{"compound": "Au3InSnBi", "space_group": "R3, #146", "system": "neutral vacant Sn site, 24-atom supercell, elemental reference states", "method": "PET-OMat-S (machine-learned potential)", "formation energy [eV]": 0.87}
{"compound": "Au2Cu2Sn3Bi", "space_group": "P3m1, #156", "system": "neutral interstitial C, 32-atom supercell, elemental reference states", "method": "PBEsol", "remark": "doubtful", "formation energy [eV]": 3.80}
{"compound": "Pt5S4Se3Te3", "space_group": "P1", "system": "neutral S-on-Se antisite (site 3 of 3), 30-atom cell, from the pure elements", "method": "HSE06+D3(BJ)", "remark": "doubtful: it includes the strain energy of another functional's geometry", "formation energy [eV]": 0.01}
{"compound": "Ca2ZnSn", "space_group": "P4/mmm", "system": "neutral Ca vacancy, 32-atom cell, from the pure elements", "method": "vdW-DF2", "remark": "doubtful: it includes the strain energy of another functional's geometry", "formation energy [eV]": 2.01}